Simulation summary

r²SCAN ΔSCF on r²SCAN+rVV10 geometries gives an O atom (bonded to H and O, and to Hf of the surface; donating an H bond to F, donating an H bond to O; one of 2 alike) of intact adsorbed H2O2 on fluorinated (001)-oriented m-HfO2 slab with 7.6 bridge-bonded F atoms per nm² (θ = 0.95 nm⁻²) (remark: its lab check passed, but had no case like this; one of several forms of this termination; the surface is metastable, as it has a lower form; less sure, as electrons probably drifted into a level that the hole pulls down) a core-level O 1s binding energy (from the vacuum level of the adsorbate-free surface, calibrated to one measured line) of 540.36 eV, a core-level O 1s binding-energy shift (relative to the substrate's own line) of 3.92 eV and a final-state (screening) part of the O 1s shift (relative to the substrate's own line) of 1.41 eV.